Calculated properties

La5Pb3As in P63/mcm, r2SCAN structure
functional: HSE06 + Boltzmann transport with a constant mean free path
remark: the same calculation in r2SCAN missed its lab check; its Fermi surface is small, so slight doping could change this greatly; this method found a gap on its coarse mesh, which may be false; the mean Hall coefficient's sign depends on the scattering that is assumed
weak-field ordinary Hall coefficient at 295 K with the magnetic field along the a axis: 94.9 ×10⁻¹⁰ m³/C
low-field ordinary RH (295 K, H ∥ c): -352 ×10⁻¹⁰ m³/C
ordinary RH at 295 K (low-field limit, directional average, negative if electron-like): -54.1 ×10⁻¹⁰ m³/C

clean Mo(110) single-crystal surface, ordered monolayer of the phosphonic acid C12H27O3P (R-PO(OH)2 → RPO3H* + ½ H2, R = dodecyl), packing density 3.58 molecules/nm², 1 per supercell
functional: r2SCAN+rVV10 on rev-vdW-DF2 geometries
remark: this kind of calculation missed its lab check; such changes were mostly too negative
ΔWF upon coating: -1.81 eV

a-Ga-Zn-O (cation ratio Ga:Zn = 1:2), O atom (bonded to 2 Ga and 1 Zn; 3.39 Å from the defect) at an O vacancy (charge 0; the missing O was bonded to 4 Zn; nearest metals Zn at 1.5 Å, Zn at 1.5 Å, Zn at 1.8 Å, Ga at 2.9 Å and Zn at 3.0 Å)
functional: r²SCAN
remark: such values missed their lab check; a learned potential made the glass
¹⁷O quadrupolar coupling constant C_Q: 5.31 MHz
asymmetry parameter η of the electric field gradient tensor: 0.26

amorphous In-Ga-Zn oxide (In:Ga:Zn = 5:1:3), In atom (bonded to 5 O; to 6 O without the defect; 2.48 Å from the defect) at an O vacancy holding two H (charge 0; as two H on metals; the missing O was bonded to 3 In and 1 Zn; nearest metals In at 2.0 Å, In at 2.5 Å, Zn at 2.5 Å, In at 2.7 Å and In at 2.8 Å)
functional: r²SCAN
remark: such values missed their lab check, which had only other elements; a learned potential made the glass; includes a lasting rearrangement of the glass
C_Q(¹¹⁵In): -108 MHz
asymmetry parameter η of the electric field gradient tensor: 0.63